Computed values

Q: What does PBEsol on r2SCAN geometries give for the γ-line for a rigid shift of 1/6[11-2] on the (111) plane of Rh [Fm-3m, No. 225] (under 2% compressive biaxial strain in the plane) (remark: not checked against measurements)?
A: The unstable stacking energy, atoms relaxed only perpendicular to the fault plane is 523 mJ/m² and the generalized stacking fault energy (GSFE) at the end of the slip path, relaxed only normal to the fault plane is 240 mJ/m².

Q: What does RPBE on r2SCAN geometries give for the γ-line for a rigid shift of 1/2[11-1] on the (011) plane of In [I4/mmm, No. 139] (remark: not checked against measurements)?
A: The unstable SFE with both in-plane and out-of-plane relaxation is 75.9 mJ/m².

Q: What does r²SCAN give for slip by 1/6[11-2] on (111) in Al3Sc [Pm-3m] (between atomic planes 2.43 Å apart, under 3% tensile strain along the plane's normal, counting the work against that constant stress) (remark: not checked against measurements)?
A: The unstable stacking energy, atoms relaxed only perpendicular to the fault plane is 505 mJ/m², the position of the unstable stacking fault as a fraction of the slip vector (normal relaxation only) is 0.72, the ideal shear strength (atoms relaxed only normal to the slip plane) is 6.73 GPa and the generalized stacking fault energy (GSFE) at the end of the slip path, relaxed only normal to the fault plane is 452 mJ/m².

Task: estimate the r²SCAN result for slip by 1/2[1-10] on (111) in BeSe [F-43m] (in the shuffle set) (remark: not checked against measurements).
Answer: unstable SFE with both in-plane and out-of-plane relaxation 1311 mJ/m² and position of the unstable stacking fault as a fraction of the slip vector (normal and lateral relaxation) 0.5

Task: estimate the LDA on r2SCAN geometries result for the γ-line for a rigid shift of 1/2[1-10] on the (111) plane of Al [Fm-3m, No. 225] (remark: not checked against measurements).
Answer: unstable stacking energy, atoms relaxed only perpendicular to the fault plane 353 mJ/m²

Task: estimate the PBEsol on r2SCAN geometries result for the γ-line for a rigid shift of 1/2[1-10] on the (111) plane of C [Fd-3m, No. 227] (in the shuffle set, under 2% compressive biaxial strain in the plane) (remark: not checked against measurements).
Answer: unstable SFE with both in-plane and out-of-plane relaxation 8990 mJ/m²

Task: estimate the HSE06 on r2SCAN geometries result for the γ-line for a rigid shift of 1/3[1-100] on the (0001) plane of SiC [P6_3mc, No. 186] (6H polytype, in the glide set, under 2% compressive biaxial strain in the plane) (remark: not checked against measurements).
Answer: unstable stacking energy, atoms relaxed only perpendicular to the fault plane 3518 mJ/m² and generalized stacking fault energy (GSFE) at the end of the slip path, relaxed only normal to the fault plane 2.3 mJ/m²

Task: estimate the LDA on r2SCAN geometries result for [001](100) slip in Nb [Im-3m, No. 229] (remark: not checked against measurements).
Answer: unstable stacking energy, atoms relaxed only perpendicular to the fault plane 2122 mJ/m²

Q: What does PBEsol on r2SCAN geometries give for the γ-line for a rigid shift of 1/3[2-1-10] on the (0001) plane of InP [P6_3mc, No. 186] (in the shuffle set) (remark: not checked against measurements)?
A: The unstable stacking energy, atoms relaxed only perpendicular to the fault plane is 910 mJ/m².

Q: What does RPBE on r2SCAN geometries give for the γ-line for a rigid shift of 1/3[-12-10] on the (10-10) plane of Zn [P6_3/mmc, No. 194] (remark: not checked against measurements)?
A: The unstable stacking energy, atoms relaxed only perpendicular to the fault plane is 448 mJ/m².

Task: estimate the RPBE on r2SCAN geometries result for [10-1](010) slip in ZrSi2 [Cmcm, No. 63] (between atomic planes 1.54 Å apart, axes c < a < b) (remark: not checked against measurements).
Answer: unstable stacking energy, atoms relaxed only perpendicular to the fault plane 1511 mJ/m²

Q: What does r²SCAN give for the γ-line for a rigid shift of 1/6[11-2] on the (111) plane of InAs [F-43m, No. 216] (in the glide set, with 10×10²⁰ free holes per cm³) (remark: not checked against measurements)?
A: The unstable stacking energy, atoms relaxed only perpendicular to the fault plane is 847 mJ/m², the position of the unstable stacking fault as a fraction of the slip vector (normal relaxation only) is 0.5, the ideal shear strength (atoms relaxed only normal to the slip plane) is 11.23 GPa and the generalized stacking fault energy (GSFE) at the end of the slip path, relaxed only normal to the fault plane is 27.9 mJ/m².

Q: What does PBEsol on r2SCAN geometries give for slip by 1/3[1-100] on (0001) in Hf [P63/mmc] (under 2% compressive biaxial strain in the plane) (remark: not checked against measurements)?
A: The unstable stacking energy, atoms relaxed only perpendicular to the fault plane is 400 mJ/m² and the generalized stacking fault energy (GSFE) at the end of the slip path, relaxed only normal to the fault plane is 311 mJ/m².

Task: estimate the RPBE on r2SCAN geometries result for slip by 1/3[2-1-10] on (0001) in Os [P63/mmc] (remark: not checked against measurements).
Answer: unstable SFE with both in-plane and out-of-plane relaxation 1221 mJ/m²

Q: What does LDA on r2SCAN geometries give for the γ-line for a rigid shift of 1/2[1-10] on the (111) plane of AlP [F-43m, No. 216] (in the shuffle set) (remark: not checked against measurements)?
A: The unstable stacking energy, atoms relaxed only perpendicular to the fault plane is 1197 mJ/m².

Q: What does LDA on r2SCAN geometries give for the γ-line for a rigid shift of 1/6[11-2] on the (111) plane of ZnTe [F-43m, No. 216] (in the glide set, under 3% tensile strain along the plane's normal, counting the work against that constant stress) (remark: not checked against measurements)?
A: The unstable stacking energy, atoms relaxed only perpendicular to the fault plane is 637 mJ/m² and the generalized stacking fault energy (GSFE) at the end of the slip path, relaxed only normal to the fault plane is 21.5 mJ/m².

Q: What does PBEsol on r2SCAN geometries give for the γ-line for a rigid shift of 1/6[11-2] on the (111) plane of Ir [Fm-3m, No. 225] (under 2% tensile biaxial strain in the plane) (remark: not checked against measurements)?
A: The unstable stacking energy, atoms relaxed only perpendicular to the fault plane is 720 mJ/m² and the generalized stacking fault energy (GSFE) at the end of the slip path, relaxed only normal to the fault plane is 335 mJ/m².

Task: estimate the LDA on r2SCAN geometries result for the γ-line for a rigid shift of 1/2[1-10] on the (111) plane of GaP [F-43m, No. 216] (in the glide set) (remark: not checked against measurements).
Answer: unstable SFE with both in-plane and out-of-plane relaxation 1479 mJ/m²

Task: estimate the PBEsol on r2SCAN geometries result for slip by 1/2[1-10] on (111) in Ge [Fd-3m] (in the glide set) (remark: not checked against measurements).
Answer: unstable SFE with both in-plane and out-of-plane relaxation 1482 mJ/m²

Q: What does PBEsol on r2SCAN geometries give for the γ-line for a rigid shift of 1/2[1-10] on the (110) plane of CdTe [F-43m, No. 216] (remark: not checked against measurements)?
A: The unstable SFE with both in-plane and out-of-plane relaxation is 482 mJ/m².

Task: estimate the LDA on r2SCAN geometries result for the γ-line for a rigid shift of 1/6[11-2] on the (111) plane of Si [Fd-3m, No. 227] (in the glide set, under 2% compressive biaxial strain in the plane) (remark: not checked against measurements).
Answer: unstable stacking energy, atoms relaxed only perpendicular to the fault plane 1826 mJ/m² and generalized stacking fault energy (GSFE) at the end of the slip path, relaxed only normal to the fault plane 11.0 mJ/m²

Task: estimate the r²SCAN result for the γ-line for a rigid shift of 1/2[1-10] on the (111) plane of CoSi2 [Fm-3m, No. 225] (between atomic planes 1.57 Å apart, under 2% tensile biaxial strain in the plane) (remark: not checked against measurements).
Answer: unstable SFE with both in-plane and out-of-plane relaxation 1468 mJ/m² and position of the unstable stacking fault as a fraction of the slip vector (normal and lateral relaxation) 0.5

Q: What does LDA on r2SCAN geometries give for [001](100) slip in Ta [Im-3m, No. 229] (remark: not checked against measurements)?
A: The unstable stacking energy, atoms relaxed only perpendicular to the fault plane is 2500 mJ/m².

Task: estimate the r²SCAN result for the γ-line for a rigid shift of 1/3[1-100] on the (0001) plane of AlN [P6_3mc, No. 186] (in the glide set, under 2% compressive biaxial strain in the plane) (remark: not checked against measurements).
Answer: unstable stacking energy, atoms relaxed only perpendicular to the fault plane 2719 mJ/m², position of the unstable stacking fault as a fraction of the slip vector (normal relaxation only) 0.5, ideal shear strength (atoms relaxed only normal to the slip plane) 48.51 GPa and generalized stacking fault energy (GSFE) at the end of the slip path, relaxed only normal to the fault plane 155 mJ/m²

Task: estimate the LDA on r2SCAN geometries result for slip by 1/2[1-11] on (110) in RuAl [Pm-3m] (under 3% tensile strain along the plane's normal, counting the work against that constant stress) (remark: not checked against measurements).
Answer: unstable SFE with both in-plane and out-of-plane relaxation 841 mJ/m²

Q: What does LDA on r2SCAN geometries give for the γ-line for a rigid shift of 1/3[-12-10] on the (10-10) plane of BeO [P6_3mc, No. 186] (between atomic planes 1.55 Å apart) (remark: not checked against measurements)?
A: The unstable stacking energy, atoms relaxed only perpendicular to the fault plane is 2733 mJ/m².

Q: What does RPBE on r2SCAN geometries give for slip by 1/6[11-2] on (111) in Pd [Fm-3m] (under 2% compressive biaxial strain in the plane) (remark: not checked against measurements)?
A: The unstable stacking energy, atoms relaxed only perpendicular to the fault plane is 169 mJ/m² and the generalized stacking fault energy (GSFE) at the end of the slip path, relaxed only normal to the fault plane is 111 mJ/m².

Q: What does r²SCAN give for the γ-line for a rigid shift of 1/3[-1-123] on the (11-22) plane of Zr [P6_3/mmc, No. 194] (remark: not checked against measurements)?
A: The unstable SFE with both in-plane and out-of-plane relaxation is 764 mJ/m² and the position of the unstable stacking fault as a fraction of the slip vector (normal and lateral relaxation) is 0.69.

Task: estimate the PBEsol on r2SCAN geometries result for the γ-line for a rigid shift of 1/3[11-20] on the (0001) plane of TiSi2 [P6_222, No. 180] (between atomic planes 2.19 Å apart) (remark: not checked against measurements).
Answer: unstable stacking energy, atoms relaxed only perpendicular to the fault plane 1478 mJ/m²

Task: estimate the PBEsol on r2SCAN geometries result for slip by 1/2[1-10] on (110) in GaAs [F-43m] (remark: not checked against measurements).
Answer: unstable SFE with both in-plane and out-of-plane relaxation 1284 mJ/m²

Q: What does RPBE on r2SCAN geometries give for [001](110) slip in RhAl [Pm-3m, No. 221] (under 2% tensile biaxial strain in the plane) (remark: not checked against measurements; the true top may lie between two points)?
A: The unstable SFE with both in-plane and out-of-plane relaxation is 774 mJ/m².

Task: estimate the PBEsol on r2SCAN geometries result for slip by 1/6[11-2] on (111) in GaN [F-43m] (in the glide set, beside an intrinsic fault, as in twinning) (remark: not checked against measurements).
Answer: γus (normal relaxation only, referenced to perfect crystal) 1755 mJ/m² and GSFE at full slip relative to the perfect crystal, out-of-plane relaxation only -47.5 mJ/m²